Calculated properties

Within r²SCAN, a Zn atom (bonded to 4 O; 3.45 Å from the defect) at an O vacancy holding two H (charge +2; as one H on metal and a hydroxyl; the missing O was bonded to 4 Zn; nearest metals Zn at 1.9 Å, Zn at 2.0 Å, Zn at 2.2 Å, Zn at 2.4 Å and Zn at 2.7 Å) in amorphous indium zinc oxide with an atomic In:Zn ratio of 1:5 (remark: not checked against measurements; a learned potential made the glass; without the cell's charged background, about 0.2 eV higher per unit of positive charge; with the core hole its sign may differ) is found to have a Zn 1s BE shift (initial state only) vs. mean Zn BE of the defect-free film of -0.11 eV and a change in the atom's initial-state Zn 1s binding energy on introducing the defect of -0.01 eV.